Computed values

## CaVSbO6 (P-31c), holes
r2SCAN + SOC results
Seebeck coefficient at 600 K (doping 1e+18 per cm³): 850 μV/K
Seebeck coefficient at 600 K (doping 1e+19 per cm³): 652 μV/K
Seebeck coefficient at 600 K (doping 1e+20 per cm³): 453 μV/K
Seebeck coefficient at 600 K (doping 1e+21 per cm³): 255 μV/K

## CuGa(SO4)2 (#12), n-type carriers
r2SCAN + SOC results
Seebeck coefficient at 600 K (doping 1e+18 per cm³): -509 μV/K
Seebeck coefficient at 600 K (doping 1e+19 per cm³): -313 μV/K
Seebeck coefficient at 600 K (doping 1e+20 per cm³): -135 μV/K

## Sc2TeO6 (#150), p-type carriers
r2SCAN + SOC results
remark: The holes are so heavy that they may hop rather than move in bands, which the calculation assumes
Seebeck coefficient at 600 K (doping 1e+18 per cm³): 835 μV/K
Seebeck coefficient at 600 K (doping 1e+19 per cm³): 637 μV/K
Seebeck coefficient at 600 K (doping 1e+20 per cm³): 439 μV/K
Seebeck coefficient at 600 K (doping 1e+21 per cm³): 243 μV/K

## Bi2MgPtO6 (#14), n-type carriers
HSE06 + SOC results
Seebeck coefficient at 600 K (doping 1e+18 per cm³): -645 μV/K
Seebeck coefficient at 600 K (doping 1e+19 per cm³): -447 μV/K
Seebeck coefficient at 600 K (doping 1e+20 per cm³): -256 μV/K
Seebeck coefficient at 600 K (doping 1e+21 per cm³): -101 μV/K

## Ag2HgSiSeS3 (#8), p-type carriers
HSE06 + SOC results
Seebeck coefficient at 600 K (doping 1e+18 per cm³): 658 μV/K
Seebeck coefficient at 600 K (doping 1e+19 per cm³): 459 μV/K
Seebeck coefficient at 600 K (doping 1e+20 per cm³): 264 μV/K
Seebeck coefficient at 600 K (doping 1e+21 per cm³): 100 μV/K

## Hg2ZnTe3 (#9), p-type carriers
r2SCAN + SOC results
remark: The undoped crystal's own electrons and holes change the coefficient by 10 μV/K or more up to 10¹⁹ per cm³ at 300 K, up to 10¹⁹ at 600 K and up to 10²⁰ at 900 K, and the second set's often at heavier doping and lower temperature too. Those values, of which some even have their sign reversed, hang on the gap, and on giving electrons and holes the same relaxation time. r2SCAN usually makes a gap too narrow. HSE06 gives these bands a gap of 0.38 eV
Seebeck coefficient at 600 K (doping 1e+18 per cm³): -45 μV/K
Seebeck coefficient at 600 K (doping 1e+19 per cm³): 154 μV/K
Seebeck coefficient at 600 K (doping 1e+20 per cm³): 156 μV/K
Seebeck coefficient at 600 K (doping 1e+21 per cm³): 54 μV/K

## CdInSbSe (R3m), holes
r2SCAN + SOC results
remark: The undoped crystal's own electrons and holes change the coefficient by 10 μV/K or more up to 10¹⁸ per cm³ at 300 K, up to 10¹⁹ at 600 K and up to 10²⁰ at 900 K, and the second set's often at heavier doping and lower temperature too. Those values, of which some even have their sign reversed, hang on the gap, and on giving electrons and holes the same relaxation time. r2SCAN usually makes a gap too narrow. HSE06 gives these bands a gap of 0.18 eV
Seebeck coefficient at 600 K (doping 1e+18 per cm³): 7 μV/K
Seebeck coefficient at 600 K (doping 1e+19 per cm³): 140 μV/K
Seebeck coefficient at 600 K (doping 1e+20 per cm³): 109 μV/K

## BaSr2S3 (#164), n-type carriers
r2SCAN + SOC results
Seebeck coefficient at 600 K (doping 1e+18 per cm³): -592 μV/K
Seebeck coefficient at 600 K (doping 1e+19 per cm³): -395 μV/K
Seebeck coefficient at 600 K (doping 1e+20 per cm³): -205 μV/K
Seebeck coefficient at 600 K (doping 1e+21 per cm³): -61 μV/K

## TbPO4 (I41/amd), holes
r2SCAN + SOC results
Seebeck coefficient at 600 K (doping 1e+18 per cm³): 817 μV/K
Seebeck coefficient at 600 K (doping 1e+19 per cm³): 619 μV/K
Seebeck coefficient at 600 K (doping 1e+20 per cm³): 423 μV/K
Seebeck coefficient at 600 K (doping 1e+21 per cm³): 240 μV/K

## HgZnSe2 (#31), p-type carriers
HSE06 + SOC results
Seebeck coefficient at 600 K (doping 1e+18 per cm³): 528 μV/K
Seebeck coefficient at 600 K (doping 1e+19 per cm³): 334 μV/K
Seebeck coefficient at 600 K (doping 1e+20 per cm³): 162 μV/K
Seebeck coefficient at 600 K (doping 1e+21 per cm³): 65 μV/K

## La2OS2 (#14), p-type carriers
r2SCAN + SOC results
Seebeck coefficient at 600 K (doping 1e+18 per cm³): 671 μV/K
Seebeck coefficient at 600 K (doping 1e+19 per cm³): 473 μV/K
Seebeck coefficient at 600 K (doping 1e+20 per cm³): 276 μV/K
Seebeck coefficient at 600 K (doping 1e+21 per cm³): 93 μV/K

## CaMgP2Se6 (#146), n-type carriers
r2SCAN + SOC results
Seebeck coefficient at 600 K (doping 1e+18 per cm³): -661 μV/K
Seebeck coefficient at 600 K (doping 1e+19 per cm³): -462 μV/K
Seebeck coefficient at 600 K (doping 1e+20 per cm³): -264 μV/K
Seebeck coefficient at 600 K (doping 1e+21 per cm³): -78 μV/K

## LaBiOSe2 (P4/nmm), electrons
HSE06 + SOC results
Seebeck coefficient at 600 K (doping 1e+18 per cm³): -272 μV/K
Seebeck coefficient at 600 K (doping 1e+19 per cm³): -306 μV/K
Seebeck coefficient at 600 K (doping 1e+20 per cm³): -123 μV/K

## KBePO4 (#33), n-type carriers
HSE06 + SOC results
Seebeck coefficient at 600 K (doping 1e+18 per cm³): -506 μV/K
Seebeck coefficient at 600 K (doping 1e+19 per cm³): -310 μV/K
Seebeck coefficient at 600 K (doping 1e+20 per cm³): -132 μV/K

## SrS2 (#140), n-type carriers
HSE06 + SOC results
Seebeck coefficient at 600 K (doping 1e+18 per cm³): -682 μV/K
Seebeck coefficient at 600 K (doping 1e+19 per cm³): -484 μV/K
Seebeck coefficient at 600 K (doping 1e+20 per cm³): -291 μV/K
Seebeck coefficient at 600 K (doping 1e+21 per cm³): -129 μV/K

## double perovskite La2ZnPtO6, p-type carriers
HSE06 + SOC results
Seebeck coefficient at 600 K (doping 1e+18 per cm³): 688 μV/K
Seebeck coefficient at 600 K (doping 1e+19 per cm³): 489 μV/K
Seebeck coefficient at 600 K (doping 1e+20 per cm³): 294 μV/K
Seebeck coefficient at 600 K (doping 1e+21 per cm³): 119 μV/K